Simulation summary

compound  space group  system  functional  remark  result
tetragonal Co₂CuSi₂  P4/mbm  -  DFT (PBEsol)  -  enthalpy of formation -0.48 eV per atom
cubic NaAgS  F4̄3m  -  DFT (PBEsol)  -  ν_VRH 0.321; polycrystalline longitudinal sound velocity 4.144 km/s; transverse wave speed c_T in a polycrystalline solid 2.129 km/s; θ_D^el 261.8 K
triclinic ordered InAl₀.₅Ga₀.₅Se₃  P1  -  r2SCAN meta-GGA  -  average distance between Al and its 4 nearest neighbours 2.415 Å
tetragonal ScZrRuRh  P4mm  -  DFT (PBEsol)  -  room-temperature resistivity 11.7 μΩ cm
LaYPd2O5  Pm  -  WC  doubtful  hole effective mass m_h* harmonically averaged over directions 4.535 m_e
tetragonal LaPtGe₂As  I4mm  -  r2SCAN+SOC  -  enthalpy of formation -0.77 eV per atom
tetragonal YAsO₄  I4₁/a  lattice parameters set to ScAsO₄ values  r2SCANh  -  computed electronic band gap 6.76 eV
cubic TaMoW₂  Fm3̄m  -  DFT (PBEsol)  doubtful  mean Fermi velocity ⟨v_F⟩ 8.060 10⁵ m/s